First-principles data

Crystal; Space group; Method; Lowest zone-centre optic mode frequency (negative when imaginary) [cm^-1]
GaZn2Sr; R-3m; HSE06; 16.67